electron-impact fragmentation of ZrCl4(CO) gas into the cation ZrCl3(CO)⁺ and the atomic anion Cl⁻; CCSD(T)//ωB97X-D3(BJ) (remark: not checked against measurements); Eth (thermochemical, 0 K): 8.20 eV
the gas-phase dissociative ionization e⁻ + SbH(tBu)2 → SbH(tBu)⁺ (rearranged) + tBu + 2 e⁻; B2GP-PLYP-D3(BJ)//ωB97X-D3(BJ) (remark: not checked against measurements); Eth (thermochemical, 0 K): 9.55 eV
the gas-phase dissociative electron attachment e⁻ + WO2(NEt2)2 → WO2(NEt2) + NEt2⁻; B2GP-PLYP-D3(BJ)//ωB97X-D3(BJ) (remark: not checked against measurements); Eth (thermochemical, 0 K): 3.41 eV
gas-phase dissociative electron attachment e⁻ + AlMe2(iPr-amd) → AlMe2⁻ + iPr-amd, iPr-amd: N,N'-diisopropylacetamidinato; PBE0-D3(BJ)//ωB97X-D3(BJ) (remark: not checked against measurements); Eth (thermochemical, 0 K): 4.30 eV
gas-phase dissociative ionization e⁻ + LaCl2(OtBu) → LaCl(OtBu)⁺ + Cl + 2 e⁻; CCSD(T)//ωB97X-D3(BJ) (remark: not checked against measurements); Eth (thermochemical, 0 K): 10.46 eV
gas-phase dissociative ionization e⁻ + Co(CO)(NO)(CNMe) → Co(NO)(CNMe)⁺ + CO + 2 e⁻, CNMe: methyl isocyanide; CCSD(T)//ωB97X-D3(BJ) (remark: not checked against measurements; some of this molecule's thresholds have a large triples correction; a ground state's spin is unsure); Eth (thermochemical, 0 K): 7.80 eV
gas-phase dissociative ionization e⁻ + W(OMe)3 → W(OMe)2 + OCH3⁺ (rearranged) + 2 e⁻; CCSD(T)//ωB97X-D3(BJ) (remark: not checked against measurements; a ground state's spin is unsure); Eth (thermochemical, 0 K): 10.78 eV
the gas-phase dissociative electron attachment e⁻ + BMe2(CH2SiMe3) → BMe2 + CH2SiMe3⁻; CCSD(T)//ωB97X-D3(BJ) (remark: not checked against measurements); Eth (thermochemical, 0 K): 3.60 eV
gas-phase dissociative ionization e⁻ + Hf(EtCp)(NMe2) → Hf(EtCp) + NMe2⁺ (rearranged) + 2 e⁻; r²SCAN-D4//ωB97X-D3(BJ) (remark: not checked against measurements); Eth (thermochemical, 0 K): 9.73 eV
gas-phase ion-pair formation e⁻ + SnCl2(OMe2) → SnCl2⁻ + Me2O⁺ + e⁻; CCSD(T)//ωB97X-D3(BJ) (remark: not checked against measurements); Eth (thermochemical, 0 K): 9.12 eV
gas-phase dissociative ionization e⁻ + BMe3(PMe3) → BMe3 + PMe3⁺ + 2 e⁻; r²SCAN-D4//ωB97X-D3(BJ) (remark: not checked against measurements); Eth (thermochemical, 0 K): 8.26 eV
the gas-phase dissociative ionization e⁻ + Mg(OH)(Me-amd) → Mg(OH)⁺ + Me-amd + 2 e⁻, Me-amd: N,N'-dimethylacetamidinato; r²SCAN-D4//ωB97X-D3(BJ) (remark: not checked against measurements); Eth (thermochemical, 0 K): 11.55 eV
gas-phase dissociative ionization e⁻ + AlMe2(OCH2CF3) → AlMe2 + OCH2CF3⁺ (rearranged) + 2 e⁻; CCSD(T)//ωB97X-D3(BJ) (remark: not checked against measurements); Eth (thermochemical, 0 K): 13.08 eV
gas-phase dissociative electron attachment e⁻ + Mo(NtBu)Cl → MoCl + NtBu⁻; CCSD(T)//ωB97X-D3(BJ) (remark: not checked against measurements; some of this molecule's thresholds have a large triples correction); Eth (thermochemical, 0 K): 4.66 eV
gas-phase ion-pair formation e⁻ + Hf(NHMe)(NMe2)3 → Hf(NMe2)3⁺ + NHMe⁻ + e⁻; r²SCAN-D4//ωB97X-D3(BJ) (remark: not checked against measurements); Eth (thermochemical, 0 K): 9.05 eV
gas-phase ion-pair formation e⁻ + SiCl(NMe2)2 → SiCl(NMe2)⁻ + NMe2⁺ (rearranged) + e⁻; ωB97M-V//ωB97X-D3(BJ) (remark: not checked against measurements); Eth (thermochemical, 0 K): 7.41 eV
gas-phase dissociative electron attachment e⁻ + Hf(CF3)(NMe2)3 → Hf(CF3)(NMe2)2 + NMe2⁻; B2GP-PLYP-D3(BJ)//ωB97X-D3(BJ) (remark: not checked against measurements); Eth (thermochemical, 0 K): 4.01 eV
gas-phase dissociative electron attachment e⁻ + SbMe2(NEtMe) → SbMe(NEtMe)⁻ + CH3; PBE0-D3(BJ)//ωB97X-D3(BJ) (remark: not checked against measurements); Eth (thermochemical, 0 K): 1.53 eV
gas-phase dissociative ionization e⁻ + CrO2(OiPr)2 → CrO2(OiPr)⁺ (rearranged) + OiPr + 2 e⁻; PBE0-D3(BJ)//ωB97X-D3(BJ) (remark: not checked against measurements); Eth (thermochemical, 0 K): 11.27 eV
pyridine⁺/ScCl3⁻ ion-pair formation from gas-phase ScCl3(py) by electron impact, e⁻ + ScCl3(py) → ScCl3⁻ + pyridine⁺ + e⁻, py: pyridine; B2GP-PLYP-D3(BJ)//ωB97X-D3(BJ) (remark: not checked against measurements); Eth (thermochemical, 0 K): 9.19 eV
gas-phase dissociative ionization e⁻ + Mg(OH)(dmap) → Mg(OH)⁺ + dmap + 2 e⁻, dmap: 1-dimethylamino-2-propoxo; ωB97M-V//ωB97X-D3(BJ) (remark: not checked against measurements); Eth (thermochemical, 0 K): 12.24 eV
gas-phase dissociative electron attachment e⁻ + Co(CO)2(NO)(thf) → Co(CO)2(thf) + NO⁻, thf: tetrahydrofuran; r²SCAN-D4//ωB97X-D3(BJ) (remark: not checked against measurements); Eth (thermochemical, 0 K): 2.12 eV
the gas-phase dissociative ionization e⁻ + SiF3(OSiMe3) → SiF3 + OSiMe3⁺ (rearranged) + 2 e⁻; CCSD(T)//ωB97X-D3(BJ) (remark: not checked against measurements); Eth (thermochemical, 0 K): 12.39 eV
the gas-phase dissociative ionization e⁻ + Sc(iPr)Cl2 → Sc(iPr)Cl⁺ + Cl + 2 e⁻; B2GP-PLYP-D3(BJ)//ωB97X-D3(BJ) (remark: not checked against measurements); Eth (thermochemical, 0 K): 11.20 eV